Computed values

| Crystal | Space group | Method | Result |
|---|---|---|---|
| Tl2U2TiSe6 | C2/m, No. 12 | r2SCAN+rVV10 | magnetic moment on the uranium atom 2.30 μB; magnetic moment on the titanium atom 0.93 μB |
| K5CmMo4O16 | P2/m, No. 10 | r2SCAN meta-GGA | local magnetic moment on Cm 6.41 μB |